| crystal | case | method | lattice thermal conductivity κL in the c direction at 300 K from the phonon BTE with the r2SCAN functional [W m⁻¹ K⁻¹] | experimental value |
|---|---|---|---|---|
| wurtzite aluminium arsenide | temperature: 300 | r2SCAN meta-GGA | 84.50 | AlAs (sphalerite, F-43m): thermal conductivity 84 W/(m K) (300 K) |